Calculated properties

Au1 Ga2 Pd1 Sr1 (#67), platinum-on-palladium substitution, 1 out of 6
functional: BEEF-vdW
D(E) averaged from about 0.4 eV below to about 0.4 eV above E_F: 0.494 states/eV per atom

As1 O1 (#2)
functional: rVV10
D(E) averaged from about 0.4 eV below to about 0.4 eV above E_F: 0.138 states/eV per atom
Voigt–Reuss–Hill shear modulus: 21.03 GPa
VRH Young's modulus: 53.78 GPa
Poisson's ratio (Voigt–Reuss–Hill average): 0.279

Ba3 La1 Mg4 (#123), calcium-on-lanthanum substitution, 1 out of 4
functional: r²SCAN
D(E) averaged from about 0.4 eV below to about 0.4 eV above E_F: 0.937 states/eV per atom

Ni3Si (I4/mmm), neutral Si vacancy, 32-atom cell
functional: HSE06
D(E) averaged from about 0.4 eV below to about 0.4 eV above E_F: 0.525 states/eV per atom

ordered Ta0.75Nb0.25W (#47), titanium-on-niobium substitution, 1 out of 4
functional: vdW-DF-cx
D(E) averaged from about 0.4 eV below to about 0.4 eV above E_F: 0.796 states/eV per atom

La1 Rh9 Sc2 (#12)
functional: r²SCAN
D(E) averaged from about 0.4 eV below to about 0.4 eV above E_F: 0.946 states/eV per atom

Ti6Rh7Al16 (Fm-3m), Co substituting for Rh (site 1 of 2), 1 in 7
functional: LDA
D(E) averaged from about 0.4 eV below to about 0.4 eV above E_F: 0.562 states/eV per atom

Pt2 Sn3 (#194), silver-on-tin substitution (10-fold site), 16.7% Ag doping
functional: LDA
D(E) averaged from about 0.4 eV below to about 0.4 eV above E_F: 0.352 states/eV per atom

D022 VAl3, manganese-on-aluminum substitution (site 1 of 2), 16.7% Mn doping
functional: BLYP
D(E) averaged from about 0.4 eV below to about 0.4 eV above E_F: 0.796 states/eV per atom
spin polarisation near the Fermi level: 20.92 %
net μ_spin per cell: 3.367 μB
largest local magnetic moment (spin contribution): 2.967 μB

Al1 Cu1 Sc2 (#123), zirconium-on-scandium substitution, 12.5% Zr doping
functional: LDA
D(E) averaged from about 0.4 eV below to about 0.4 eV above E_F: 0.760 states/eV per atom

Ca3Pt7Al2 (C2/m), neutral Pt-on-Ca antisite (20-fold site), 36-atom cell
functional: PBEsol
D(E) averaged from about 0.4 eV below to about 0.4 eV above E_F: 0.423 states/eV per atom

Sr2NiSi3 (Pmm2)
functional: PBEsol
D(E) averaged from about 0.4 eV below to about 0.4 eV above E_F: 0.432 states/eV per atom

NiSe (P-3m1), neutral Se vacancy, 36-atom cell
functional: r2SCAN+rVV10
D(E) averaged from about 0.4 eV below to about 0.4 eV above E_F: 0.819 states/eV per atom

ordered Ge1.5Si1.5C (#25), neutral vacancy on the silicon sublattice (site 2 of 3), calculated in a cell of 32 atoms
functional: rSCAN
D(E) averaged from about 0.4 eV below to about 0.4 eV above E_F: 0.138 states/eV per atom

MnSb2 (Pa-3)
functional: PBEsol
D(E) averaged from about 0.4 eV below to about 0.4 eV above E_F: 0.579 states/eV per atom
spin polarisation near the Fermi level: -41.38 %
Voigt–Reuss–Hill shear modulus: 26.79 GPa
VRH Young's modulus: 71.30 GPa
elastic tensor component C11: 119.0 GPa
elastic tensor component C12: 45.97 GPa

HfTa5N6 (P-3m1), Zr substituting for Hf, 1 in 4
functional: HSE06
D(E) averaged from about 0.4 eV below to about 0.4 eV above E_F: 0.225 states/eV per atom

Ag1 F6 Te1 (#225), neutral vacancy on the fluorine sublattice, calculated in a cell of 32 atoms
functional: r2SCAN-L
D(E) averaged from about 0.4 eV below to about 0.4 eV above E_F: 0.159 states/eV per atom

Sb8Te3 (C2/m), neutral Sb vacancy (site 2 of 4), 33-atom cell
functional: r2SCAN+D4
D(E) averaged from about 0.4 eV below to about 0.4 eV above E_F: 0.278 states/eV per atom

As1 Cu2 Ni1 S4 (#121), cobalt-on-nickel substitution, 1 out of 4
functional: r²SCAN
remark: doubtful
D(E) averaged from about 0.4 eV below to about 0.4 eV above E_F: 0.352 states/eV per atom
spin polarisation near the Fermi level: -13.47 %
net μ_spin per cell: 3.443 μB
largest local magnetic moment (spin contribution): 2.183 μB

Ba2Sr3In5Sn (P-6m2), neutral Sr vacancy (5-fold site), 33-atom cell
functional: HSE06
D(E) averaged from about 0.4 eV below to about 0.4 eV above E_F: 0.399 states/eV per atom

fluorite-type AuIn2
functional: MGGAC
D(E) averaged from about 0.4 eV below to about 0.4 eV above E_F: 0.328 states/eV per atom

B11 TiAu (P4/nmm), Ag substituting for Au, 1 in 16
functional: MS0
D(E) averaged from about 0.4 eV below to about 0.4 eV above E_F: 0.532 states/eV per atom

Au1 Mg1 Sb1 (#119), biaxially strained by -2% in the (001) plane
functional: WC
D(E) averaged from about 0.4 eV below to about 0.4 eV above E_F: 0.161 states/eV per atom

La1 Ni1 O4 Sr1 (#107), cadmium-on-nickel substitution, 1 out of 5
functional: HSE06
D(E) averaged from about 0.4 eV below to about 0.4 eV above E_F: 0.076 states/eV per atom
spin polarisation near the Fermi level: 100 %
net μ_spin per cell: 3 μB
largest local magnetic moment (spin contribution): 0.945 μB

corundum-type Ti2O3
functional: PBEsol
D(E) averaged from about 0.4 eV below to about 0.4 eV above E_F: 0.584 states/eV per atom
Voigt–Reuss–Hill shear modulus: 90.21 GPa
VRH Young's modulus: 239.8 GPa
elastic tensor component C11: 354.6 GPa
elastic tensor component C12: 181.8 GPa
elastic tensor component C13: 174.5 GPa
experiment: shear modulus = 94.5 GPa

ordered Ba1.5Ca0.5Mg (#123), neutral vacancy on the magnesium sublattice, calculated in a cell of 24 atoms
functional: vdW-DF-C09
D(E) averaged from about 0.4 eV below to about 0.4 eV above E_F: 1.089 states/eV per atom

Nb1 O8 V3 (#6)
functional: PBEsol
D(E) averaged from about 0.4 eV below to about 0.4 eV above E_F: 0.541 states/eV per atom
spin polarisation near the Fermi level: 84.65 %
largest local magnetic moment (spin contribution): 1.100 μB

ScHfZr2N4 (P2/m), neutral Sc vacancy, 32-atom cell
functional: PBEsol
D(E) averaged from about 0.4 eV below to about 0.4 eV above E_F: 0.252 states/eV per atom

Pt2 Se4 Te2 V1 (#12), neutral vanadium antisite on the tellurium site, calculated in a cell of 27 atoms
functional: rVV10
D(E) averaged from about 0.4 eV below to about 0.4 eV above E_F: 0.578 states/eV per atom
spin polarisation near the Fermi level: 50.67 %
net μ_spin per cell: 6.684 μB
largest local magnetic moment (spin contribution): 1.917 μB

WTlOBr4 (C2/m), neutral Br vacancy (site 1 of 2), 28-atom cell
functional: BEEF-vdW
D(E) averaged from about 0.4 eV below to about 0.4 eV above E_F: 0.594 states/eV per atom

MgAlScCd (I4/mmm)
functional: r²SCAN
D(E) averaged from about 0.4 eV below to about 0.4 eV above E_F: 0.406 states/eV per atom

Cu1 Pd2 Y3 (#164), silver-on-palladium substitution (site 3 of 3), 1 out of 12
functional: HSE06
D(E) averaged from about 0.4 eV below to about 0.4 eV above E_F: 0.554 states/eV per atom